First-principles data

At the rev-vdW-DF2 level, an ordered monolayer of the phosphonic acid C4H11O3P (R-PO(OH)2 → RPO3H* + H*, R = butyl, H* on a surface anion) on adsorbate-free rutile-type TiO₂(110) (coverage 2.61 molecules nm⁻², 1 per surface cell) (remark: sensitive to the slab's thickness) shows a N_gauche in the tails of 0 per cell, a mean count of surface attachment bonds of 2 per molecule and an average O–Ti bond length (molecule–surface) of 2.04 Å. According to r2SCAN+rVV10 with HSE06 band edges + a hydrogenic model with r2SCAN's band mass, calcium substituting for bismuth in rhombohedral Bi₂Te₃ (best-case growth conditions for incorporation, μ_Ca = -3.83 eV and μ_Bi = -0.67 eV with the elemental standard states as zero) (remark: not checked against measurements) has an E_f(q = 0, EF = E_VBM) of 0.76 eV. At the DFT (PBEsol) level, substitutional Cl on the Sc sublattice at the Al₃Sc(111)/Si-terminated 3C-SiC(111) coincidence interface (Γ = 1/1.16 atoms/nm², 4:13 interface supercell, twisted by 13.9°, SiC lattice strained 4.1% and 4.1%) (remark: the same calculation in r2SCAN missed its lab check; an idealized interface, with no sites tried inside the SiC; the conductor would break within itself first; includes a transfer of charge that parted faces wouldn't have) shows a Rice-Wang ΔW_sep per solute, solute retained on the cleaved SiC surface (< 0 embrittling) of -1.38 eV. According to RPBE//rev-vdW-DF2, NiN adsorbed on Al-terminated NiAl(100) (remark: the same calculation in rev-vdW-DF2 missed its lab check) has a ΔEf (vs. Ni(s), NH₃(g), H₂(g)) of 0.30 eV. According to HSE06-D3(BJ)//r2SCAN+rVV10, the reaction O-Zr(C5H5)(NMe2)2* + H2 → O-ZrH(C5H5)(NMe2)* + HNMe2 (co-reactant's ligand exchange; following O-H* + ZrCp(NMe2)3 → O-Zr(C5H5)(NMe2)2* + HNMe2; the grafted Zr is bonded to one O of the surface) on OH-terminated α-cristobalite SiO₂(101) with 4.9 OH nm⁻² as single silanols (1.63 nm² surface cell) (remark: not checked against measurements; includes a rearrangement after desorption; other bonds change too) has an energy cost of releasing the product molecule from the surface into the gas phase of -0.30 eV. According to r2SCAN meta-GGA, an O atom (bonded to 2 Ga and 1 Zn; to 3 Ga and 1 Zn without the defect; 3.11 Å from the defect) at an O vacancy holding one H (charge +1; as H on metal; the missing O was bonded to 3 Ga; nearest metals Ga at 1.8 Å, Ga at 2.3 Å, Ga at 3.1 Å, Zn at 3.1 Å and Ga at 3.5 Å) in Ga-Zn-O in the amorphous phase (Ga:Zn at. ratio 5:1) (remark: not checked against measurements; a learned potential made the glass; without the cell's charged background, about 0.2 eV higher per unit of positive charge; with the core hole its sign may differ) has an initial-state O 1s binding energy relative to the average for oxygen in the defect-free film of -0.19 eV and an initial-state oxygen 1s core-electron binding energy minus that of the same atom without the defect of -0.03 eV. At the r2SCAN with a full core hole level, an O atom (neighbours Ga at 1.99 Å (which has 5 O), In at 2.10 Å (5 O), In at 2.16 Å (5 O), In at 2.48 Å (6 O)) in amorphous oxide with a metal composition of In:Ga:Zn = 10:1:1 (pristine, quenched model 6, 1 eV broadening, energies calibrated against the measured ZnO peak) (remark: such values missed their lab check; a learned potential made the glass) shows an O K-edge absorption onset at a cross section of 0.25 Mb of 532.07 eV, an O K-edge XAS intensity-weighted average energy (IWAE, 528–548 eV) of 538.22 eV, an energy of the 1st of 2 peaks in the oxygen K-edge X-ray absorption spectrum of 534.0 eV and an E_peak (O K-edge XAS, 2nd of 2 peaks) of 536.6 eV. At the DFT (PBEsol) level, Al diffusion in bulk Ru (remark: the same calculation in r2SCAN missed its lab check) shows a total activation energy for diffusion of 5.04 eV. According to rev-vdW-DF2, solid Fe(C5H4Me)2 (molecular crystal, SG P21/c, 4 f.u./primitive cell) (remark: this method missed its lab check on differences between like compounds; melting and decomposition are ignored; this method overstates metal-organics' vapor pressures, on average over tenfold; this functional's sublimation energies depend on the pseudopotentials) has a log10 VP (Pa, 25 °C) of 0.1, a log10 VP (Pa, 75 °C) of 2.2, a log10 VP (Pa, 125 °C) of 3.9 and a sublimation point at 1 Torr of 345 K. According to r2SCAN molecular dynamics, one impact of a neutral 35 eV Ar atom on rearranged form of bare β-Si3N4(0001) (incident along the normal, aimed at a point 0.1 Å from the middle of the widest gap between the top atoms, on a line that passes 0.24 Å from N 1.7 Å below the top and 1.54 Å from Si 1.9 Å below the top, slab at 0 K, depths below the host's highest atom, negative above it) (remark: one trajectory, not a mean) has a kinetic energy of the projectile at t = 48.2 fs of 0.73 eV, a kinetic energy of the projectile at t = 90 fs of 0.27 eV, a kinetic energy of the projectile at t = 162.4 fs of 1.30 eV, a kinetic energy of the projectile at t = 184.4 fs of 3.00 eV, a kinetic energy of the projectile at t = 200.2 fs of 4.05 eV and a kinetic energy of the projectile at t = 229.6 fs of 4.35 eV. According to r2SCAN molecular dynamics, a lattice N atom given an initial recoil energy in GaN (P6₃mc) (wurtzite-type, 192-atom supercell at 0 K, one trajectory, recoil atom 4-fold coordinated by Ga, launched with 15.7 eV along [0.45 -1 0.55 0.56], 32° from head-on with a bonding partner, Ga atom 1.6 Å along the launch line and 1.0 Å off it) has a primary knock-on atom (PKA) kinetic energy Ek at a simulation time of 2.29 fs of 14.45 eV, a primary knock-on atom (PKA) kinetic energy Ek at a simulation time of 3.83 fs of 12.03 eV, a primary knock-on atom (PKA) kinetic energy Ek at a simulation time of 5.4 fs of 8.74 eV, a primary knock-on atom (PKA) kinetic energy Ek at a simulation time of 8.04 fs of 6.12 eV, a primary knock-on atom (PKA) kinetic energy Ek at a simulation time of 11.37 fs of 6.36 eV and a primary knock-on atom (PKA) kinetic energy Ek at a simulation time of 17.4 fs of 1.86 eV. According to r2SCAN+rVV10//rev-vdW-DF2, SiH4 adsorbed on Si-terminated TaSi2(10-12) precovered with 15.7 F per nm² (1.53 nm² cell) (remark: the same calculation in rev-vdW-DF2 missed its lab check on clean surfaces; the surface itself rearranges; the layer rearranges into a lower form than its reference; an adsorbed state may be short-lived; it may split as it lands; the layer has a lower arrangement that the search missed; the search may have missed a lower arrangement of the layer; may include a further rebuilding of the surface) has an E_ads (negative if bound) of -0.29 eV. At the RPBE on r2SCAN+rVV10 geometries level, one Cs atom on substrate-free monolayer 1H-MoSe₂ with one vacant Mo site (remark: the same calculation in r2SCAN+rVV10 missed its lab check) shows an E_sheet + E_free atom − E_sheet+atom at the most stable site of 2.39 eV, an ETS − E_free atom for penetration through the sheet of 2.68 eV, an energy of the lowest-energy site referenced to the adatom on the pristine sheet of -1.39 eV and a transition-state energy of through-layer migration, adatom on the pristine layer as reference of 3.68 eV. At the HSE06 (relaxed in HSE06) level, F on O's site in amorphous Ga-Zn oxide (Ga:Zn = 1:2) (at an O site originally bonded to Ga at 1.86 Å, Ga at 1.87 Å, Zn at 2.00 Å) (remark: a learned potential made the glass; not checked against measurements; one site in one model) shows a Fermi level, counted upwards from the conduction band minimum, at which the ion takes two electrons and parts into a neutral O vacancy and a distant ion (charge +1) of 0.16 eV. At the ωB97X-D3(BJ) level, the bimolecular gas-phase addition step N₂H₄ + MoOCl₃ → Mo(NH₂NH)(OH)Cl₃ shows a Hirshfeld partial charge on Mo in the reaction product of 0.69 e. At the ωB97M-V/SMD//B3LYP-D4 level, the second transition state in the aqueous cleavage of the Ge-O bond of Ge(OH)-OGeOH (a cluster model of GeO) by water (3 further explicit waters, in pure water, associative path; at this point: 3 H transfers) shows a bond order (Wiberg) of the Ge–O linkage to the departing fragment of 0.61, a central Ge atomic charge (IAO) of 0.80 e and a q_IAO(leaving O) of -0.88 e. At the CCSD(T)//ωB97X-D3(BJ) level, the gas-phase dissociative ionization e⁻ + ZnMe(OAc) → ZnMe + OAc⁺ (rearranged) + 2 e⁻ (remark: not checked against measurements) shows a thermochemical threshold Eth(0 K) of 12.45 eV. According to r2SCAN with HSE06 band edges, bromine substituting for oxygen in B-Ta₂O₅ (C2/c) (Wyckoff position 4e, coordinated by 2 Ta at 1.91 Å on average) (remark: an unsure finite-size correction; the host's gap is unsure; this method missed its lab check) has an ε(+1/+7) − Ev of 1.01 eV and an Ec − ε(+1/+7) of 3.73 eV. According to RPBE//r2SCAN+rVV10, the etch step F2(g) → F (on a further Si) + F (on the site's neighbour Ge and a further Ge), with the surface's Ge-Ge parted (the first reaction of F2 near the Si-Ge back bond of (*Ge)2(*GeF)SiF) on Si0.5Ge0.5(100)-(2×1), with one F on each dimer atom (at a site with one Si that starts bonded to F at 1.59, Ge at 2.38, Ge at 2.39 and Ge at 2.46 Å, 1.22 nm² cell) (remark: r2SCAN+rVV10 missed its lab check on barriers; another bond may react more easily; one random arrangement of the alloy) has an energy barrier from the adsorbed reactants to the transition state of 0.08 eV, an ETS (relative to separated reactants) of 0.33 eV, a back-reaction barrier of 4.83 eV and a largest energy rise from any state to a later one on the reaction profile (overall barrier) of 0.33 eV. At the r2SCAN-D4//ωB97X-D3(BJ) level, the gas-phase protolysis Nb((CH3)3CN)(N(CH3)2)3 + H2O2 → Nb((CH3)3CN)(N(CH3)2)2(OOH) + HN(CH3)2 (remark: the same calculation in ωB97M-V missed its lab check on transition metals' reaction enthalpies) shows a ΔHr(T = 298 K) of -74.4 kJ/mol. According to r2SCAN meta-GGA, Li on Ag's site in Ag (Fm-3m) (remark: not checked against measurements) has a Li defect formation energy (reference: elemental bulk Li) of -0.45 eV. According to ωB97M-V/SMD//B3LYP-D4, oxidation of Si(SiH₃)₂F-H at its Si-H bond by H₂O₂ with added HCl in aqueous solution (cluster model of Si) (3 more explicit waters, c(etchant) = 1 mol/L, etchant preassembled, oxidation in multiple steps) (remark: this method missed its lab check) has an electronic energy of the reactant complex relative to the isolated reactants of -39.0 kJ/mol, an electronic energy of the first saddle point (Si–O bond making with H transfer) relative to the separated-reactant asymptote of 13.5 kJ/mol, an electronic energy of the intermediate (IM, adduct) relative to the separated-reactant asymptote of 12.8 kJ/mol, a TS2 electronic energy relative to separated reactants (H-O forms, Si-H breaks, O-O breaks) of 63.1 kJ/mol and an electronic energy of the post-reactive complex measured from the reactants at infinite separation of -488.3 kJ/mol. At the rev-vdW-DF2 with HSE06 band edges level, tantalum at an interstitial site in 2H-MoTe₂ (each chemical potential set to the energy per atom of the pure element) (remark: a lower state may be missing; not converged with the cell's size; not checked against measurements) shows a formation energy with the Fermi level at midgap of 1.86 eV and a most stable charge state with the Fermi level at midgap of 0.00 e. At the r2SCAN meta-GGA level, Co at the coincidence interface of Ir(111) with Ti(0001) (one solute atom per 1.02 nm², matched at 16:13 surface cells, rotated by 13.9°, Ti strained by 2.7% and 2.7%) (remark: this method missed its lab check; an idealized interface, with no sites tried inside the Ti; the interface's composition is only metastable; a lower structure may exist; the conductor would break within itself first) shows a Rice-Wang change in work of separation per solute atom, solute on the Ir fracture surface (negative if embrittling) of -0.17 eV and a ΔW_sep (solute on the Ir fracture surface) of -0.03 J/m2. According to DFT (PBEsol), the band of the antisymmetric deformation of CH3 bonded to O (mixed with the umbrella of CH3 bonded to O; 4 modes per cell) at the reacting site after the step O-H* + SiPh(OMe)3 → O-SiPh(OMe)2* + MeOH on hydroxylated α-Al₂O₃(0001) (15.3 bridging OH/nm²) (1.4 nm² supercell) (remark: not checked against measurements; the product may have lower forms) has a surface-normal component of the infrared intensity per cell of 3.1 km/mol. According to TASK, a near-interfacial H_i defect in a heterostructure of a-Al₂O₃ on bixbyite In₂O₃(001) (bixbyite In₂O₃, 2.6 Å from interface 2, O CN = 1 at q = +1, In CN = 1 at q = -1) (remark: one site in one model; one charge is only metastable; the same calculation in HSE06 missed its lab check) has a +1/0 ionization level above the VBM of bixbyite In₂O₃ of 4.92 eV and a +1/-1 ionization level above the VBM of bixbyite In₂O₃ of 3.28 eV. At the r2SCAN meta-GGA level, a freestanding 0.63-nm-diameter nanowire oriented along the [100] direction of AlCu₃ (Pmmn) (a shorter than b, 11 atoms per repeat, as Al₃Cu₈) (remark: this method missed its lab check on elements' work functions) shows a Φ of 3.99 eV. At the r2SCAN+rVV10 level, MgCp2 adsorbed on bare monoclinic HfO2(001) (coverage 0.95 per nm², intact) (remark: not checked against measurements; partly dissociated, with a bond stretched by over 18%; the surface is metastable, as it has a lower form; a bond of the surface opens) shows an adsorption energy E_ads (negative = exothermic) of -2.98 eV. According to r2SCAN+rVV10, the reaction Si-O + H2O → Si-OH + H-O of one molecule with one Si-O bond in TiSi₂O₆ in the amorphous state (bond with the minimum transition-state energy among those sampled) (remark: barely checked against measurements; a learned potential made the glass; probably about 0.2 eV too low, to judge by coupled cluster on molecules; the search is unsure in glasses with a metal; the attacked bond doesn't fully break; includes the molecule's move from another atom, where it may react more easily) has an Ea (from the molecule's lowest state next to the bond) of 0.96 eV. At the DFT (PBEsol) level, a step-edge kink (close-packed B step with triangular microfacets) on the (111) facet of Co (Fm3̄m) (unreconstructed, from vicinal (13 15 7), kink spacing 8.6 Å, terrace width 7.1 Å, averaged over Co atoms with coordination number 7 (cutoff 2.94 Å)) shows an outward displacement from the bulk position normal to the vicinal surface of -0.11 Å, an average bond length change relative to bulk of -2.2 %, an εd − EF (occupied states only) of -2.00 eV and a local magnetic moment of 1.79 Bohr magnetons. At the r2SCAN+rVV10 level, a regular Si-Si bond near the interface of SiO2 on relaxed Si0.5Ge0.5(001) (0.7 Å into the Si0.5Ge0.5 from interface 2, total charge 0, reaction: Si-Si + H2 → Si-H + H-Si) (remark: one path at one site in one model; not checked against measurements) shows a formation energy of the initial state from the neutral site and gas-phase H₂ of 0.16 eV, an ETS relative to neutral site + H₂(g) of 2.15 eV and a FS energy referenced to the separated reactants, neutral site and gas-phase H₂ of 1.07 eV. At the RPBE//rev-vdW-DF2 level, the reaction Ir(MeCp)(chd)* → Ir(chd)* + (MeCp)* on Ir(211) precovered with 7.7 CO per nm² (1.82 nm² cell, chd: 1,3-cyclohexadiene) (remark: any barrier to entering the layer is left out) shows an apparent activation energy relative to the gas-phase reactant of 3.67 eV.